Calculated properties

SnSc6As2Se3 (C2/m) by r2SCAN meta-GGA -> unscreened plasma energy of the conduction electrons 3.73 eV, unscreened plasma energy (minimum over polarisation directions) 3.47 eV, lowest plasmon excitation energy 17.45 eV, solar absorptance of an opaque sample 59 %, daylight transmission at 10 nm thickness 42 %, spectral extent of optical hyperbolicity 0.00 eV